{"formula": "BaSnS2", "sg": "R-3m", "xc": "PBE0", "computed smallest direct gap [eV]": 2.653, "observed": "BaSnS2 (monoclinic, P21/c): band gap = 2.4 eV"}
{"formula": "Fe2Co3Ni3", "sg": "P-4m2", "case": "-2.4% biaxial strain parallel to (001)", "xc": "MEAM (force field)", "energy relative to the unstrained cell [meV/atom]": 11.80, "mean in-plane stress, positive in tension [GPa]": -7.298}